| crystal | symmetry | system | method | remark | result |
|---|---|---|---|---|---|
| Ag<sub>2</sub>S<sub>4</sub>SnZn | I-42m, #121 | germanium-on-tin substitution (Ge<sub>Sn</sub>), 1 of 4 replaced | HSE06 | - | computed largest eigenvalue gap in the neighborhood of the Fermi level 1.478 eV; computed highest occupied to lowest unoccupied eigenvalue gap 1.478 eV |
| AlCsSe<sub>2</sub> | Ama2, #40 | silicon-on-aluminum substitution (Si<sub>Al</sub>), 1 of 8 replaced | r2SCAN0 | doubtful | computed largest eigenvalue gap in the neighborhood of the Fermi level 2.178 eV |
| Cs<sub>3</sub>H<sub>5</sub>Zn | I4/mcm, #140 | mercury-on-zinc substitution (Hg<sub>Zn</sub>), 1 of 4 replaced | HSE06 | - | computed largest eigenvalue gap in the neighborhood of the Fermi level 3.730 eV; computed highest occupied to lowest unoccupied eigenvalue gap 3.730 eV |
| Al<sub>2</sub>Ga<sub>3</sub>In<sub>3</sub>P<sub>8</sub> | P-4, #81 | - | HSE06 | - | computed largest eigenvalue gap in the neighborhood of the Fermi level 2.345 eV; computed highest occupied to lowest unoccupied eigenvalue gap 2.345 eV |